Cs2MgH4 [#139], [100] axis strained uniaxially by -1.6% by HSE → calculated band gap 3.95 eV
TiP (titanium(III) phosphide) [#160] by HSE → calculated band gap 0.00 eV